r²SCAN predicts that Ta2N3Cl (#69) has a mass that the first step takes up as Cu of 14.5 %.